{"compound": "ordered Sn0.2Ge0.8", "space_group": "#88", "method": "PBEsol", "Debye temperature (elastic) [K]": 304.8}
{"compound": "Ga2ZnSr2", "space_group": "#12", "method": "PBEsol", "Debye temperature (elastic) [K]": 236.8}
{"compound": "PdRu3Zr2Si3", "space_group": "#38", "method": "PBEsol", "Debye temperature (elastic) [K]": 413.4}
{"compound": "Al3Au3La", "space_group": "#59", "method": "PBEsol", "Debye temperature (elastic) [K]": 237.2}
{"compound": "Al4Ni3CuRh4", "space_group": "#38", "method": "SevenNet-l3i5 (machine-learned potential)", "Debye temperature (elastic) [K]": 187.9}
{"compound": "AuYSi", "space_group": "#36", "method": "r2SCAN", "Debye temperature (elastic) [K]": 293.5}
{"compound": "TiRh2Ge", "space_group": "I4/mmm", "method": "PBEsol", "Debye temperature (elastic) [K]": 389.0}
{"compound": "Au2La3", "space_group": "#69", "method": "HSE06", "Debye temperature (elastic) [K]": 163.2}
{"compound": "ordered Cs2As0.5P2.5", "space_group": "#8", "method": "PET-OMat-S (machine-learned potential)", "Debye temperature (elastic) [K]": 147.5}
{"compound": "CoFe2Mn6", "space_group": "#71", "method": "MEAM (force field)", "Debye temperature (elastic) [K]": 377.2}
{"compound": "TiRu6Si5", "space_group": "Cmmm", "method": "PBEsol", "Debye temperature (elastic) [K]": 521.2}
{"compound": "Sc2IrNiPt2", "space_group": "C2/m", "method": "PET-OMat-S (machine-learned potential)", "Debye temperature (elastic) [K]": 322.5}
{"compound": "NbLiSO", "space_group": "#12", "method": "MACE-MPA-0+D3(BJ) (machine-learned potential)", "Debye temperature (elastic) [K]": 489.2}
{"compound": "Y2PdGe", "space_group": "P21/m", "method": "PBEsol", "Debye temperature (elastic) [K]": 297.9}
{"compound": "CuRbH2", "space_group": "#227", "method": "MACE-MPA-0 (machine-learned potential)", "Debye temperature (elastic) [K]": 300.6}
{"compound": "ScZnIn2", "space_group": "Cmcm", "method": "PBEsol", "Debye temperature (elastic) [K]": 267.7}
{"compound": "Co8Pt3", "space_group": "C2/m", "method": "PET-OMat-S (machine-learned potential)", "Debye temperature (elastic) [K]": 374.9}
{"compound": "PbMgBa6O2", "space_group": "#225", "method": "r2SCAN", "Debye temperature (elastic) [K]": 175.3}
{"compound": "GaHg2AgSe3S", "space_group": "#8", "method": "r2SCAN", "Debye temperature (elastic) [K]": 173.1}
{"compound": "CrVNb2", "space_group": "#5", "method": "PET-OMat-S (machine-learned potential)", "remark": "doubtful", "Debye temperature (elastic) [K]": 214.7}
{"compound": "AlAgSTe", "space_group": "#9", "method": "PBEsol", "Debye temperature (elastic) [K]": 226.8}
{"compound": "Y6CSe5", "space_group": "#12", "method": "PBEsol", "Debye temperature (elastic) [K]": 345.0}
{"compound": "AgSrBaSbO6", "space_group": "#82", "method": "PBEsol+D3(BJ)", "Debye temperature (elastic) [K]": 352.3}
{"compound": "Al3N2As", "space_group": "#36", "method": "PBEsol", "Debye temperature (elastic) [K]": 615.4}
{"compound": "Nb4W3Mo4", "space_group": "C2/m", "method": "PBEsol", "Debye temperature (elastic) [K]": 389.2}
{"compound": "Sn2SrTe3", "space_group": "#164", "method": "PBEsol", "Debye temperature (elastic) [K]": 211.7}
{"compound": "Bi2ScZr3La4Sb2", "space_group": "#5", "method": "PET-OMat-S (machine-learned potential)", "Debye temperature (elastic) [K]": 213.3}
{"compound": "Zn2Pd2La", "space_group": "#69", "method": "PBEsol", "Debye temperature (elastic) [K]": 177.9}
{"compound": "orthorhombic PtSi", "space_group": "Pnma", "method": "PBEsol", "Debye temperature (elastic) [K]": 333.2}
{"compound": "Hg6CdZn3S4Te6", "space_group": "#6", "method": "Stillinger-Weber (force field)", "Debye temperature (elastic) [K]": 173.0}
{"compound": "LaCoB2", "space_group": "Cc", "method": "MACE-MPA-0 (machine-learned potential)", "Debye temperature (elastic) [K]": 392.4}
{"compound": "Pd2Pt2MoCr", "space_group": "#25", "method": "MACE-MPA-0 (machine-learned potential)", "Debye temperature (elastic) [K]": 345.7}